Simulation summary

rev-vdW-DF2 run on SiH3Cl* → SiH3* + Cl* on a RuSi(110) slab (CsCl type, Ru/Si-terminated) with a preadsorbed O coverage of 13.4 nm⁻², periodic surface cell of 0.97 square nanometres (remark: this method missed its lab check on clean surfaces' barriers; the layer has a lower arrangement that the search missed; the barrier may be too high, as the path starts above the reactants' lowest state; the surface itself rearranges; counts from the reactant's rearranged layer; the top may be too high, as its layer is in a higher form than the reactant's; may include a further rebuilding of the surface) finished: energy of the transition state relative to the gas-phase reactant = 2.22 eV
HSE06 on r2SCAN geometries run on a-InZnO (In:Zn = 2:1), O atom (bonded to 3 In; 2.65 Å from the defect) at an O vacancy holding two H (charge +2; as one H on metal and a hydroxyl; the missing O was bonded to 3 In and 1 Zn; nearest metals In at 2.1 Å, In at 2.1 Å, In at 2.6 Å, Zn at 2.9 Å and In at 3.2 Å) (remark: such values missed their lab check; a learned potential made the glass) finished: quadrupole coupling C_Q of ¹⁷O = 5.49 MHz
r2SCAN on HSE06 geometries run on zincblende BN, pair made of Si on the B site and C on the N site, charge +1, spin 1/2, about C3v symmetry, nucleus: N with 4 B at 1.56 Å, 4.95 Å from the atom with the most spin, mean of 3 alike (remark: probably depends on the cell's size; in a test radical the isotropic part was over 25% off the all-electron value) finished: isotropic ¹⁴N hyperfine coupling a = 1.34 MHz, axial ¹⁴N hyperfine coupling b (A∥ = a + 2b) = 1.01 MHz
r2SCAN + Kubo-Greenwood on PBEsol geometries run on NiSi [#62], randomly distributed Cu_Ni substitutional defects, c = 6.2/100 per lattice site, or 12% relative to Ni sites only, static ions, directional average (remark: the extrapolation to zero broadening is over 20% unsure) finished: residual resistivity = 8.7 μΩ cm, residual resistivity per defect concentration = 1.4 μΩ cm per % of sites